Calculated properties

According to MACE-MPA-0 (machine-learned potential), monoclinic MoRb2O4 (uniaxially strained by +3% along [100]) has a strain energy E_s of 1.497 meV per atom and a uniaxial tensile stress (negative in compression) of 0.682 GPa. According to PET-OMAD-S (machine-learned potential), Zn3MgO4 (space group P3m1) (+2.4% (0001) biaxial strain) has a strain energy E_s of 8.386 meV per atom and a mean in-plane stress (negative in compression) of 4.545 GPa. According to CHGNet 0.3.0 (machine-learned potential), TiMnO4 (space group Cmmm) (+1.6% (100) biaxial strain) has a strain energy E_s of 5.500 meV per atom and a mean in-plane stress (negative in compression) of 5.384 GPa. At the r2SCAN+D3(BJ) level, In2SSe2 (space group P-3m1) (+1% (0001) biaxial strain) shows a strain energy E_s of 1.942 meV per atom and a mean in-plane stress (negative in compression) of 1.237 GPa. According to CHGNet 0.3.0+D3(BJ) (machine-learned potential), AlIn3As4 (space group R3m) (-0.75% (0001) biaxial strain) has a strain energy E_s of 0.254 meV per atom and a mean in-plane stress (negative in compression) of -0.209 GPa. At the WC level, Cd2CaAs2 (space group P-3m1) (+3% (0001) biaxial strain) shows a strain energy E_s of 15.92 meV per atom and a mean in-plane stress (negative in compression) of 3.337 GPa. At the GGA-PBEsol level, a sheet of Sn2HfSSe5 (ε_biax = -0.75% in plane) shows a strain energy E_s of 1.232 meV per atom and a mean in-plane stress (σ_xx + σ_yy)/2 (negative in compression) of -0.612 N/m. At the MACE-MPA-0 (machine-learned potential) level, Mn3RuO8 (space group Pm) (uniaxially strained by +1.6% along [100]) (remark: not the ground state) shows a strain energy E_s of 0.535 meV per atom and a uniaxial tensile stress (negative in compression) of 0.981 GPa.